* monoclinic Zr2TaSe6 (space group C2/m), sheet, 1-layer: DFT-LDA D(E) averaged from about 0.2 eV below to about 0.2 eV above E_F 0.364 states/eV per atom